DFT results

formula; space group; functional; net magnetic moment μ [Bohr magnetons per atom]
monoclinic Ac2CdMnO6; C2/m; r2SCAN+U; 0.00
tetragonal LaMg2Sb2; I4/mmm; r2SCAN+rVV10; 0.00
tetragonal ClCs2I5Pu; I4mm; r2SCAN+rVV10; 0.44
monoclinic B2Fe3Zn; C2/m; r2SCAN meta-GGA; 0.00